We ran r²SCAN on r²SCAN+rVV10 geometries on a C atom (in C2H4O; bonded to 3 H and C) of reacted MeCHO (inserted into a surface Si-O bond) on amorphous SiO2 surface with OH at an areal density of 4.1 nm⁻² (coverage 0.69 per nm²) (remark: one small patch, and a learned potential made the glass; the surface is metastable, as it has a lower form; other products may be lower) and found that its Bader effective charge of carbon in the ground state is 0.09 e, its Bader charge on C in the core-hole state, including the charge of the hole is -1.07 e and its gain in QTAIM electron population of the adsorbate due to the core hole (exaggerates the charge transfer) is 0.16. When a C atom (bonded to 3 H and O) of intact adsorbed MeOH on monoclinic HfO2 with a fluorinated (001) face carrying bridging fluorine at an areal density of 7.6 nm⁻² (coverage 0.95 per nm²) is calculated with r²SCAN on r²SCAN+rVV10 geometries (remark: one of several forms of this termination; the surface is metastable, as it has a lower form), the Bader effective charge of carbon in the ground state is 0.41 e, the Bader charge on C in the core-hole state, including the charge of the hole is -0.60 e and the gain in QTAIM electron population of the adsorbate due to the core hole (exaggerates the charge transfer) is 0.12. When a C atom (bonded to 3 H and Al, and to Ti of the surface; one of 2 alike) of intact adsorbed AlMe3 on bare TiN(100) (coverage 0.86 per nm²) is calculated with r²SCAN on r²SCAN+rVV10 geometries (remark: the hole is probably overscreened in this small cell), the Bader charge on C in the core-hole state, including the charge of the hole is -1.40 e and the gain in QTAIM electron population of the adsorbate due to the core hole (exaggerates the charge transfer) is 0.35. We ran r²SCAN on r²SCAN+rVV10 geometries on a C atom (bonded to 2 H, O and C; one of 4 alike) of intact adsorbed Si(OEt)4 on (2×2)-O/Ru(0001) (0.25 ML, hcp hollow) (coverage 0.99 per nm²) and found that its Bader effective charge of carbon in the ground state is 0.40 e and its peak-to-peak variation of the initial-state carbon 1s shift among like atoms is 0.31 eV.